Computed values

[r2SCAN+rVV10] BiSeI (#62): formation energy from the elements = -0.49 eV/atom [experimental value: formation enthalpy = -27.2 kcal/mol (vapour pressure measurement)]
[DFT-PBEsol] ScRh2Pb (#225): formation energy from the elements = -0.59 eV/atom
[DFT-r2SCAN] KAg(CO3)F (Ima2): formation energy from the elements = -1.53 eV/atom
[r2SCAN+rVV10] Na(HF)2F·H2O (#5): formation energy from the elements = -1.80 eV/atom
[DFT-r2SCAN] TlCuOF (#46): formation energy from the elements = -1.13 eV/atom
[DFT-r2SCAN] Na3LaP2 (#164): formation energy from the elements = -0.86 eV/atom
[DFT-r2SCAN] Cu3ScGeSe4 (#215): formation energy from the elements = -0.49 eV/atom
[r2SCAN+rVV10] La2CH2 (#62): formation energy from the elements = -0.30 eV/atom
[r2SCAN+U] FeCrCl2F4 (P42nm): formation energy from the elements = -2.25 eV/atom
[DFT-r2SCAN] ScNiAs (#194), NM calculation: formation energy from the elements = -1.06 eV/atom
[r2SCAN+rVV10] TlLaS2 (#166): formation energy from the elements = -1.74 eV/atom
[r2SCANh] K2ZnSiO4 (I-4): formation energy from the elements = -2.35 eV/atom
[r2SCAN+rVV10] Ni5PbGeBi (#107): formation energy from the elements = -0.06 eV/atom
[DFT-HSE06] LiTl2AuF6 (I4/mmm): formation energy from the elements = -1.76 eV/atom
[DFT-r2SCAN] RhPd2Pt2Zn5 (#166), NM calculation: formation energy from the elements = -0.60 eV/atom
[r2SCAN+U] CoTiAs2O6 (#122): formation energy from the elements = -1.91 eV/atom
[rev-vdW-DF2] CaY2Br6 (#12): formation energy from the elements = -1.78 eV/atom
[DFT-PBE] InP3 (#166): formation energy from the elements = -0.09 eV/atom
[r2SCAN+U] Na2Ac2V3O10 (I4mm): formation energy from the elements = -2.84 eV/atom
[DFT-r2SCAN] K2SrSnI6 (P21/m): formation energy from the elements = -1.40 eV/atom
[DFT-r2SCAN] Li3Al2H8(BH4) (Pnma): formation energy from the elements = -0.24 eV/atom
[DFT-PBE] LaLuNi4B4 (#5): formation energy from the elements = -0.49 eV/atom
[DFT-r2SCAN] LiNi3 (Imm2): formation energy from the elements = 0.01 eV/atom
[r2SCAN+rVV10] Ag2HgSnSe4 (Pc): formation energy from the elements = -0.27 eV/atom